DFT results

r2SCAN meta-GGA run on TaCo (Pm-3m) finished: lead of parallel spins over the best other order = 48 meV per magnetic atom
r2SCAN+U run on Gd7Cu16TaO32 (C2) (remark: the magnetic order is undecided) finished: lead of parallel spins over the best other order = 1 meV per magnetic atom
r2SCAN+U run on Ca2FeScO6 (P21/c) finished: lead of parallel spins over the best other order = -7 meV per magnetic atom
HSE06 hybrid DFT run on PbMn13SeS13 (R3) finished: lead of parallel spins over the best other order = -59 meV per magnetic atom
r2SCAN meta-GGA run on Mn3Nb8O16 (Pmna) finished: lead of parallel spins over the best other order = 7 meV per magnetic atom
r2SCAN+U run on Mg4NiO5 (Ama2) finished: lead of parallel spins over the best other order = -60 meV per magnetic atom
r2SCAN meta-GGA run on GdHfTaO6 (P21/c) finished: lead of parallel spins over the best other order = -1.2 meV per magnetic atom
r2SCAN meta-GGA run on Y2CoIn (P4/mmm) finished: lead of parallel spins over the best other order = 4 meV per magnetic atom
r2SCAN+U run on ZnMo2O4 (C2/c) finished: lead of parallel spins over the best other order = -201 meV per magnetic atom
r2SCAN meta-GGA run on LaCo4AlO3N (P4mm) (remark: the magnetic order is undecided) finished: lead of parallel spins over the best other order = 0.0 meV per magnetic atom
r2SCAN meta-GGA run on Ni6PtSb (Fm-3m) finished: lead of parallel spins over the best other order = 20 meV per magnetic atom
r2SCAN meta-GGA run on Co2IrPd7 (P4/mmm) finished: lead of parallel spins over the best other order = 16 meV per magnetic atom
r2SCAN+rVV10 run on MoCd7As16 (I222) finished: lead of parallel spins over the best other order = -2.5 meV per magnetic atom
r2SCAN meta-GGA run on Co3Pt (P21/m) finished: lead of parallel spins over the best other order = 33 meV per magnetic atom
r2SCAN meta-GGA run on CaRhO3 (R-3) (remark: the magnetic order is undecided) finished: lead of parallel spins over the best other order = 0.4 meV per magnetic atom
r2SCAN+U run on Fe17V2O4(PO4)11 (P1) finished: lead of parallel spins over the best other order = -12.5 meV per magnetic atom
r2SCAN+U run on Mg8CdMo15O32 (Cm) finished: lead of parallel spins over the best other order = -187 meV per magnetic atom
r2SCAN+U run on BaAg23CdNi7F48 (P-1) finished: lead of parallel spins over the best other order = -53 meV per magnetic atom
r2SCAN meta-GGA run on NdCo2Al (Pmma) (remark: 4f moments left out; the magnetic order is undecided) finished: lead of parallel spins over the best other order = 2 meV per magnetic atom
r2SCAN meta-GGA run on Ti2CuHg (P4mm) finished: lead of parallel spins over the best other order = -10 meV per magnetic atom
r2SCAN meta-GGA run on La12AlGe8Si3 (Amm2) finished: lead of parallel spins over the best other order = -12 meV per magnetic atom
r2SCAN+U run on KAg23YNi7F48 (P-1) finished: lead of parallel spins over the best other order = -44.2 meV per magnetic atom
HSE06 hybrid DFT run on MnGaO3 (P-1) finished: lead of parallel spins over the best other order = -21 meV per magnetic atom
r2SCAN meta-GGA run on inverse spinel CuFe2O4 (Imma) finished: lead of parallel spins over the best other order = -213 meV per magnetic atom